First-principles data

With DFT-PBEsol, we obtain for RuPSe [P21/c] (remark: without LO-TO splitting) a maximum zone-center phonon frequency (no LO-TO splitting) of 392 cm⁻¹.
Calculations on niobium diarsenide [C2/m, No. 12] (+1% biaxial strain in the (001) plane) with optB86b-vdW yield a total energy per atom referenced to zero strain of 3.161 meV per atom and a half-trace of the in-plane stress tensor (compression negative) of 2.714 GPa.
Calculations on Al3Rh4Ti [P4/mmm, No. 123] with vdW-DF yield an electronic density of states near the Fermi level (within about 0.2 eV) of 0.534 states/eV per atom.
With PET-OMAD-S (machine-learned potential), we obtain for Mo2Si [I4/mcm, No. 140] a lowest ω_opt(Γ) (< 0 if imaginary) of 163.3 cm⁻¹.
Calculations on ZrFeNiSi2 [I-4m2] with optPBE-vdW (remark: without LO-TO splitting) yield a maximum zone-center phonon frequency (no LO-TO splitting) of 485 cm⁻¹.
With DFT-HSE06, we obtain for NbV2S6 [R-3] a calculated electronic band gap of 0.00 eV.
With MACE-MPA-0+D3(BJ) (machine-learned potential), we obtain for Ba5S2Se4Sr [C2/m, No. 12] a formation enthalpy of -2.14 eV atom⁻¹.
Calculations on ordered Cs0.5Rb0.5H2N [Pm, No. 6] (+3% biaxial strain in the (001) plane) with DD-r²SCANH yield a calculated electronic band gap of 5.21 eV.
Calculations on rock-salt magnesium selenide [Fm-3m, No. 225] (+3.6% shear strain between [110] and [001]) with DFT-r2SCAN yield an average κ_L at 300 K of 10.50 W/m·K and a κ_l,avg (300 K, no isotope scattering) of 10.84 W/m·K.
Calculations on Ag2CuSbSe4 [I-42m, No. 121] with rMS-RPBEl yield an electronic density of states near the Fermi level (within about 0.2 eV) of 0.197 states/eV per atom.
Calculations on ordered SnS1.5Te0.25Se0.25 [P1, No. 1] with M06-HF yield a calculated electronic band gap of 5.42 eV.
Calculations on CdPb3Se3Te [R3m, No. 160] with HSEsol yield a calculated electronic band gap of 0.85 eV.
Calculations on Ga5Al2As4Sb3 [R3m] (-1.5% biaxial strain in the (10-10) plane) with r²SCAN+D4 yield a V/N of 24.6 Å³/atom.
Calculations on BiF6HgNa [P3, No. 143] with DFT-r2SCAN yield an orientationally averaged effective hole mass (harmonic average) of 1.998 m0, a Voigt–Reuss–Hill shear modulus of 31.30 GPa, a Young's modulus E in the Hill approximation of 83.77 GPa, a C11 of 125.3 GPa and a C12 of 62.32 GPa.
Calculations on Hf2Ni3Pt3Zn3Zr [Imm2, No. 44] with DFT-r2SCAN yield an average distance between Zr and its 8 nearest neighbours of 2.717 Å.
With GFN1-xTB (tight binding), we obtain for Al4BP5 [I-4m2, No. 119] a V/N of 19.5 Å³/atom.